DFT results

Ta(NtBu)(NEt2)3 adsorbed on amorphous Si3N4 with 4.3 NH2 and 4.3 NH per nm², non-dissociative adsorption, θ = 0.43 nm⁻² by r²SCAN+rVV10 (remark: one small patch, and a learned potential made the glass; the surface is metastable, as it has a lower form) => shortest nonbonded distance from Ta of the adsorbed species to H of the substrate surface 3.12 angstrom, largest adsorption-induced change in Ta-N bond length 0.015 angstrom